TiRu2 in P-6m2 | PBEsol | ρλ figure of merit for c-axis transport 13.57 10⁻¹⁶ Ω m²
Au$_{2}$LaSi$_{2}$ in #139 | PBEsol | ρλ figure of merit for c-axis transport 21.37 10⁻¹⁶ Ω m²
Al$_{3}$Pt$_{2}$ in #164 | r2SCAN | ρλ figure of merit for c-axis transport 28.91 10⁻¹⁶ Ω m²
LaCaSi4 in I-4m2, on the lattice of SrCaSi4 | r2SCAN | ρλ figure of merit for c-axis transport 27.65 10⁻¹⁶ Ω m²
Ga$_{2}$Ni$_{3}$W in #123 | r2SCAN | ρλ figure of merit for c-axis transport 13.27 10⁻¹⁶ Ω m²
AgRh$_{2}$Sc$_{3}$ in #123 | PBEsol | ρλ figure of merit for c-axis transport 11.35 10⁻¹⁶ Ω m² | Poisson's ratio from the Hill-averaged bulk and shear moduli 0.346 | longitudinal wave velocity of the polycrystalline aggregate 4.950 km/s | polycrystalline shear wave velocity 2.399 km/s | Debye temperature Θ$_{D}$ from the average sound velocity 310.6 K
CuZr$_{4}$Hf in #123 | PBEsol | ρλ figure of merit for c-axis transport 16.55 10⁻¹⁶ Ω m² | Poisson's ratio from the Hill-averaged bulk and shear moduli 0.342 | longitudinal wave velocity of the polycrystalline aggregate 4.357 km/s | polycrystalline shear wave velocity 2.135 km/s | Debye temperature Θ$_{D}$ from the average sound velocity 261.7 K
tantalum digermanide in #129 | PBEsol | ρλ figure of merit for c-axis transport 47.08 10⁻¹⁶ Ω m² | relative energy E$_{rel}$ (reference: P6222 structure) 106.4 meV/atom
ZnZrHfMg in #99 | r2SCAN | ρλ figure of merit for c-axis transport 15.01 10⁻¹⁶ Ω m²
Co$_{2}$LuBGe in #107, keeping the LaCo$_{2}$BGe lattice | r2SCAN | ρλ figure of merit for c-axis transport 10.38 10⁻¹⁶ Ω m²
Hf2GaAs3 in P-4m2 | r2SCAN (remark: doubtful) | ρλ figure of merit for c-axis transport 55.91 10⁻¹⁶ Ω m²
ZrSe in #194 | PBEsol | ρλ figure of merit for c-axis transport 22.47 10⁻¹⁶ Ω m² | relative energy E$_{rel}$ (reference: P$\bar{6}$m2 structure) 62.69 meV/atom
AgCaSi$_{3}$ in #107 | r2SCAN | ρλ figure of merit for c-axis transport 59.92 10⁻¹⁶ Ω m²
ZnGaCu in #129 | PBEsol | ρλ figure of merit for c-axis transport 9.146 10⁻¹⁶ Ω m²
Pt$_{3}$BaB$_{2}$ in #191, keeping the BaRh$_{3}$B$_{2}$ lattice | r2SCAN | ρλ figure of merit for c-axis transport 9.859 10⁻¹⁶ Ω m²
CaPt3B2 in P6/mmm | r2SCAN | ρλ figure of merit for c-axis transport 7.834 10⁻¹⁶ Ω m²
Ru$_{2}$YSrSi$_{2}$ in #99 | r2SCAN | ρλ figure of merit for c-axis transport 19.54 10⁻¹⁶ Ω m²
TiNi2Cu in I-4m2 | r2SCAN (remark: doubtful: two programs disagree under PBEsol) | ρλ figure of merit for c-axis transport 17.62 10⁻¹⁶ Ω m²
CoRuCaSi$_{2}$ in #119 | r2SCAN | ρλ figure of merit for c-axis transport 10.97 10⁻¹⁶ Ω m²
Ga$_{2}$ZnPtBa in #119 | PBEsol | ρλ figure of merit for c-axis transport 22.09 10⁻¹⁶ Ω m²
Mo2AlSb3 in P-4m2, on the lattice of Nb2AlSb3 | PBEsol | ρλ figure of merit for c-axis transport 36.16 10⁻¹⁶ Ω m²
Ga$_{3}$AuSr in #107, keeping the SrNiGa$_{3}$ lattice | PBEsol | ρλ figure of merit for c-axis transport 16.14 10⁻¹⁶ Ω m²
NiHfP in #194 | r2SCAN | ρλ figure of merit for c-axis transport 11.54 10⁻¹⁶ Ω m²
PdZr$_{2}$H$_{2}$ in #139 | PBEsol | ρλ figure of merit for c-axis transport 10.03 10⁻¹⁶ Ω m²
Ga$_{2}$Zn$_{2}$LaBa in #164 | r2SCAN | ρλ figure of merit for c-axis transport 73.07 10⁻¹⁶ Ω m²
SrRhP in P63/mmc | PBEsol (remark: doubtful) | ρλ figure of merit for c-axis transport 80.02 10⁻¹⁶ Ω m²
LiIr$_{3}$ in #123, keeping the Ir$_{3}$Zn lattice | PBEsol | ρλ figure of merit for c-axis transport 9.070 10⁻¹⁶ Ω m²
Ni$_{2}$La$_{2}$GeAs in #187 | r2SCAN | ρλ figure of merit for c-axis transport 152.4 10⁻¹⁶ Ω m²
Au$_{2}$Ca$_{3}$ in #164 | r2SCAN | ρλ figure of merit for c-axis transport 17.66 10⁻¹⁶ Ω m²
Ga$_{2}$Ni$_{2}$Ba in #139 | r2SCAN | ρλ figure of merit for c-axis transport 28.96 10⁻¹⁶ Ω m²
Al$_{5}$Cu in #164, keeping the AgAl$_{5}$ lattice | r2SCAN | ρλ figure of merit for c-axis transport 8.559 10⁻¹⁶ Ω m²
AuTa$_{2}$ in #140 | r2SCAN | ρλ figure of merit for c-axis transport 11.67 10⁻¹⁶ Ω m²